Simulation summary

| Formula | Space group | Functional | Result | experiment |
|---|---|---|---|---|
| HfTiGe2 | Pmma | PET-MAD-S 1.6 (machine-learned potential) | polycrystalline shear modulus in the Voigt-Reuss-Hill approximation 36.71 GPa; Young's modulus E in the Hill approximation 99.49 GPa; isotropic Poisson ratio (VRH) 0.355; longitudinal wave speed cL in a polycrystal 4.264 km/s; transverse sound velocity vt of the polycrystalline aggregate 2.022 km/s; Debye temperature from elastic constants 262.5 K | - |
| Hf3Mo2Ga3 | P63/mcm, hexagonal | PET-OMat-S (machine-learned potential) | polycrystalline shear modulus in the Voigt-Reuss-Hill approximation 70.42 GPa; Young's modulus E in the Hill approximation 181.3 GPa; elastic modulus C11 243.8 GPa; elastic modulus C12 134.2 GPa; elastic modulus C13 61.72 GPa; elastic modulus C33 279.4 GPa | - |
| ZrSi3C4 | P3m1 | SevenNet-0 (machine-learned potential) | polycrystalline shear modulus in the Voigt-Reuss-Hill approximation 63.34 GPa; Young's modulus E in the Hill approximation 171.8 GPa; elastic modulus C11 332.2 GPa; elastic modulus C12 130.1 GPa; elastic modulus C13 128.5 GPa; elastic modulus C33 354.9 GPa | - |
| GeSSe | P3m1 | PBE+D3(BJ) | polycrystalline shear modulus in the Voigt-Reuss-Hill approximation 22.68 GPa; Young's modulus E in the Hill approximation 57.04 GPa; elastic modulus C11 129.4 GPa; elastic modulus C12 42.85 GPa; elastic modulus C13 14.81 GPa; elastic modulus C33 33.71 GPa | - |
| Au | Fm-3m | EAM (force field) | polycrystalline shear modulus in the Voigt-Reuss-Hill approximation 30.07 GPa; Young's modulus E in the Hill approximation 84.44 GPa; elastic modulus C11 168.8 GPa; elastic modulus C12 135.3 GPa; elastic modulus C44 44.50 GPa; isotropic Poisson ratio (VRH) 0.404 | shear modulus 27 GPa (fcc), Young's modulus 82.7 GPa (298 K), C11 192.9 GPa (single crystal), C12 162 GPa (fcc), C44 42 GPa (fcc), Poisson's ratio 0.4 (298 K) |
| TiCrN | Cmmm, orthorhombic | PET-OMat-S (machine-learned potential) | polycrystalline shear modulus in the Voigt-Reuss-Hill approximation 90.57 GPa; Young's modulus E in the Hill approximation 236.9 GPa | - |
| CrFe2CoNi8 | P4/mmm, tetragonal | MEAM (force field) | polycrystalline shear modulus in the Voigt-Reuss-Hill approximation 84.32 GPa; Young's modulus E in the Hill approximation 219.9 GPa; elastic modulus C11 266.2 GPa; elastic modulus C12 142.3 GPa; elastic modulus C13 149.9 GPa; elastic modulus C33 266.1 GPa | - |
| BaAl2HfO6 | P4/mmm | MACE-MPA-0 (machine-learned potential) | polycrystalline shear modulus in the Voigt-Reuss-Hill approximation 89.83 GPa; Young's modulus E in the Hill approximation 231.0 GPa; elastic modulus C11 274.2 GPa; elastic modulus C12 174.1 GPa; elastic modulus C13 106.7 GPa; elastic modulus C33 298.6 GPa | - |
| Al3GaAs4 | P3m1, trigonal | MACE-MPA-0 (machine-learned potential) | polycrystalline shear modulus in the Voigt-Reuss-Hill approximation 33.61 GPa; Young's modulus E in the Hill approximation 88.49 GPa; elastic modulus C11 127.5 GPa; elastic modulus C12 62.25 GPa; elastic modulus C13 47.18 GPa; elastic modulus C33 155.0 GPa | - |
| InNO3 | R3m, rhombohedral | PBEsol | polycrystalline shear modulus in the Voigt-Reuss-Hill approximation 4.73 GPa; Young's modulus E in the Hill approximation 12.96 GPa; highest zone-center phonon frequency of the computed cell 1348 cm-1; isotropic Poisson ratio (VRH) 0.369; longitudinal wave speed cL in a polycrystal 2.508 km/s; transverse sound velocity vt of the polycrystalline aggregate 1.141 km/s | - |
| Hg5S4Se | R3m, rhombohedral | Stillinger-Weber (force field) | polycrystalline shear modulus in the Voigt-Reuss-Hill approximation 22.98 GPa; Young's modulus E in the Hill approximation 61.64 GPa; elastic modulus C11 97.40 GPa; elastic modulus C12 51.00 GPa; elastic modulus C13 46.10 GPa; elastic modulus C33 101.7 GPa | - |
| InGa3Se2S2 | P3m1, trigonal | MACE-MPA-0+D3(BJ) (machine-learned potential) | polycrystalline shear modulus in the Voigt-Reuss-Hill approximation 22.35 GPa; Young's modulus E in the Hill approximation 55.60 GPa; elastic modulus C11 85.72 GPa; elastic modulus C12 27.90 GPa; elastic modulus C13 13.79 GPa; elastic modulus C33 55.08 GPa | - |